First-principles data

HfO4ScTi2 (P2/m, #10) by PBEsol → incompressibility 226 GPa
MnSnF6 (Fm-3m) by HSE06 (remark: not the ground state; doubtful: two programs disagree under PBEsol) → softest optical mode frequency at q = 0 (negative if unstable) -26.71 cm^-1
K2Se4TlV (I-42m, #121), [001] axis strained uniaxially by +2% by PET-OMat-S+D3(BJ) (machine-learned potential) → softest optical mode frequency at q = 0 (negative if unstable) 40.30 cm^-1
MnRh2Al3 (P4/mmm) by r2SCAN (remark: doubtful) → incompressibility 156 GPa
GdIr3Pt2 (P6/mmm, #191) by r2SCAN → shear sound speed (polycrystalline) 2.404 km/s, Debye temperature from elastic constants 307.8 K
In4Sn (C2/m) by HSE06 → D(E) averaged from about 0.4 eV below to about 0.4 eV above EF 0.421 states/eV per atom
ordered Mo0.25W0.75S2 (P-6m2, #187) by r²SCAN+rVV10 → theoretical density 6.319 g/cc, average nearest-neighbor distance 2.404 Å, a-axis lattice constant 6.339 Å, unit-cell edge length c 6.826 Å, mean bond length between the S site and its 3 nearest neighbours 2.405 Å
Os3P2Ti2 (R3m, #160) by PET-OMat-S (machine-learned potential) → softest optical mode frequency at q = 0 (negative if unstable) 90.56 cm^-1
ordered Ta0.5Nb0.5As (Pc, #7) by B3LYP → mixing enthalpy with respect to I41md TaAs and I41md NbAs -2.104 meV per atom
Ag2CdSiTe4 (I-42m) by SCAN+rVV10 → theoretical band-gap energy 0.49 eV
Cd2MgSeTe3Zn (Cm, #8) by r2SCAN → atomic volume 31.4 Å³ per atom
Cd3Mg2Se2Te3 (Imm2, #44) by TASK → theoretical band-gap energy 2.44 eV